Calculated properties

Task: estimate the PET-OMat-S (machine-learned potential) result for CdCu (Pm-3m) (biaxial ε∥ = +1%, (001) plane).
Answer: strain-induced change in total energy 0.386 meV/atom and mean in-plane stress σ∥ (positive = tensile) 0.396 GPa

Task: estimate the GFN1-xTB (tight binding) result for ordered Si0.5Ge0.2Sn0.3 (R3m) (biaxial ε∥ = -4.5%, (0001) plane).
Answer: strain-induced change in total energy 26.52 meV/atom and mean in-plane stress σ∥ (positive = tensile) -2.797 GPa